PtCo2Ru2Al5 (space group C2/m) | BEEF-vdW | average DOS within approximately ±0.4 eV of the Fermi level: 0.919 states/eV per atom
Ca6FeN5 (space group P63/mcm), neutral interstitial Cu atom, calculated in a cell of 24 atoms | PBEsol | average DOS within approximately ±0.4 eV of the Fermi level: 0.285 states/eV per atom | spin polarization ratio near the Fermi energy: 19.23 % | total magnetic moment per cell: 5 μ_B | maximum local spin moment: 1.668 μ_B